Calculated properties

crystal	symmetry	case	method	result
K2FeO3	P2_1/c	-	r2SCAN	density 3.31 g/cm³; energy above competing phases 23 meV/atom; cohesive energy 4.14 eV/atom
Co2Ge3S8	I-4	-	r2SCAN	density 3.56 g/cm³; energy above competing phases 36 meV/atom; cohesive energy 3.85 eV/atom
Mn3Fe2Ta2O12	P1	-	r2SCAN	density 6.50 g/cm³; energy above competing phases 69 meV/atom; cohesive energy 5.92 eV/atom
Ni3Fe2Te2O12	R3	-	r2SCAN	density 6.21 g/cm³; energy above competing phases 47 meV/atom; cohesive energy 4.51 eV/atom
MnPa2O6	Immm	-	r²SCAN+U	density 9.00 g/cm³
TlHg2SbTe4	R-3m	-	r²SCAN+rVV10	density 7.51 g/cm³; energy above competing phases 28 meV/atom; cohesive energy 2.26 eV/atom
W3B	Pnma	-	PBE	density 17.30 g/cm³; energy above competing phases 80 meV/atom; cohesive energy 7.98 eV/atom; states at Fermi level 0.51 per eV per atom
K2Ir3ZnP4	C222	no spin	r2SCAN	density 6.90 g/cm³; cohesive energy 4.35 eV/atom; states at Fermi level 0.41 per eV per atom